crystal  symmetry  system  functional  remark  result
HfSSe  P3m1  -  vdW-DF  -  computed minimum direct band gap 1.648 eV
Re3B  Cmcm  -1.5% biaxial strain in the (001) plane, other dimensions held  PBEsol  -  electronic density of states near the Fermi level (within about 0.2 eV) 0.550 states/eV per atom; E_strained − E_unstrained 16.54 meV atom⁻¹; average of the two in-plane principal stresses (tension taken as positive) -14.83 GPa
MgZnO2  Cm  +1% biaxial strain in the (010) plane, other dimensions held  rigid-ion Morse (force field)  -  E_strained − E_unstrained 2.003 meV atom⁻¹; average of the two in-plane principal stresses (tension taken as positive) 2.670 GPa
ordered CuSe0.5Te0.5  P-6m2  +1.6% uniaxial strain along [0001], other dimensions held  PBE  -  electronic density of states near the Fermi level (within about 0.2 eV) 0.601 states/eV per atom; average v_F 6.208 10⁵ m/s
InAlAsN  Pmm2  -1.5% biaxial strain in the (001) plane  PBE  -  average v_F 7.180 10⁵ m/s; E_strained − E_unstrained 3.641 meV atom⁻¹; average of the two in-plane principal stresses (tension taken as positive) -1.990 GPa
Pb2HfZrO6  P4mm  +2% biaxial strain in the (100) plane  HSE06@PBE  -  computed energy gap 3.28 eV
ScInN2  P3m1  -  GW (G0W0@PBE)  -  computed energy gap 2.02 eV
ordered WS1.5Te0.5  P3m1  -  PBE+D3(BJ)  -  mass density 8.659 g/cc; avg. NN distance r_NN 2.466 Å; lattice constant a 3.234 Å; lattice parameter c 12.52 Å; mean W-site bond distance (CN = 6) 2.491 Å
HfRe2  P63/mmc  +1.5% biaxial strain in the (0001) plane  WC  -  electronic density of states near the Fermi level (within about 0.4 eV) 0.876 states/eV per atom; E_strained − E_unstrained 10.72 meV atom⁻¹; average of the two in-plane principal stresses (tension taken as positive) 6.270 GPa
CuSbPCl  P3m1  -2.25% biaxial strain in the (0001) plane  PBE+D3(BJ)  doubtful  strain component in the direction normal to (0001) 2.347 %
L10 NiFe  P4/mmm  -1.6% uniaxial strain along [001]  PBEsol  without LO-TO splitting  highest optical phonon frequency at Γ 308 1/cm
magnesium metastannate (MgSnO3)  R32  +2.4% uniaxial strain along [11-20], other dimensions held  LDA  -  computed minimum direct band gap 2.262 eV